Calculated properties

Within r2SCAN+SOC, tetragonal Fe4ScYB4 (P4/mmm, no. 123) is found to have an Y orbital magnetic moment (spin quantization axis along a) of -0.008 Bohr magnetons and a Fe orbital magnetic moment (spin quantization axis along a) of 0.039 Bohr magnetons.
orthorhombic In5Co2Y (Immm, no. 71) was studied in r2SCAN+SOC, where its Y orbital magnetic moment (spin quantization axis along a) equals -0.009 Bohr magnetons, its Y orbital moment for magnetization along the b axis equals -0.012 Bohr magnetons and its Co orbital moment for magnetization along the b axis equals 0.092 Bohr magnetons.
Within r2SCAN+SOC, monoclinic FeRbSe2 (C2/c, no. 15) is found to have a Fe orbital moment for magnetization along the b axis of 0.068 Bohr magnetons and an orbital magnetic moment of iron with spins along [201] of 0.067 Bohr magnetons.
monoclinic PtRh3Ni (C2/m, no. 12) was studied in r2SCAN+SOC, where its Ni orbital magnetic moment (spin quantization axis along [1 0 0.71]) equals 0.050 Bohr magnetons, its Pt orbital magnetic moment (spin quantization axis along [1 0 0.71]) equals 0.054 Bohr magnetons and its Pt orbital moment for magnetization along the b axis equals 0.039 Bohr magnetons.
orthorhombic GaCo2SrN (Cmcm, no. 63) was studied in r2SCAN+SOC, where its Ga orbital magnetic moment (spin quantization axis along a) equals -0.002 Bohr magnetons, its orbital moment per Co atom (M ∥ c) equals 0.076 Bohr magnetons and its orbital moment per Ga atom (M ∥ c) equals -0.004 Bohr magnetons.
V5FeIr4 (P4/mmm) was studied in r2SCAN+SOC, where its orbital moment per Fe atom (M ∥ c) equals 0.040 Bohr magnetons and its Fe orbital magnetic moment (spin quantization axis along a) equals 0.037 Bohr magnetons.
Within r2SCAN+SOC, FeCoIr2 (I-4m2) is found to have an orbital moment per Fe atom (M ∥ c) of 0.091 Bohr magnetons, a Fe orbital magnetic moment (spin quantization axis along a) of 0.092 Bohr magnetons and a Co orbital magnetic moment (spin quantization axis along a) of 0.085 Bohr magnetons.
Within r2SCAN+SOC, orthorhombic CrCs2Br2Cl2 (Cmce, no. 64) is found to have a Cr orbital moment for magnetization along the b axis of -0.007 Bohr magnetons and an orbital moment per Cr atom (M ∥ c) of -0.007 Bohr magnetons.